compound & space group & system & method & remark & result \\
\hline
GaInLaCa & F-43m & - & r2SCAN & - & ΔHf -0.57 eV/atom \\
NaH2I & P2_1/m & isolated sheet, 3-layer & HSE06+D3 & doubtful: the cell may not be fully relaxed & electron affinity (EA) 1.17 eV \\
VFe4AlSi2 & R-3m & Mo substituting for V, 1 in 4 & r2SCAN & - & substitution energy E_sub 2.04 eV \\
ZnRu2O6(101) slab & P4_2/mnm & 8.1 Å thick film & MACE-MPA-0 (machine-learned potential) & - & γ_surf 0.83 J m-2 \\
pentavanadium octasulfide (V5S8) & C2/m & niobium at the vanadium position (site 3 of 3), 1/10 substitution & optB88-vdW & doubtful: it includes the strain energy of another functional's geometry & substitution energy E_sub -0.15 eV \\
CrMo & - & (110) thin film, approximately 10 Å thick, with Ti on the outermost Cr sites & PBEsol & - & average nearest-neighbor distance 2.573 Å; distance between the outermost atomic planes 8.619 Å; substituent–host NN distance in the slab 2.585 Å \\
In2Ga4P5As & P3m1 & Pb substituting for Ga (site 2 of 4), 25% Pb & HSE06 & doubtful: the moment doesn't fit the electron count, so bands are partly filled on this k-mesh & calculated largest gap near EF 0.320 eV; calculated E_gap (HOMO-LUMO) 0.000 eV; total spin magnetic moment of the cell 0.778 μ_B; maximum local spin moment 0.146 μ_B \\
Sn2SiGe2 & Cm & - & TM & doubtful: it includes the strain energy of another functional's geometry & ΔHf 0.09 eV/atom \\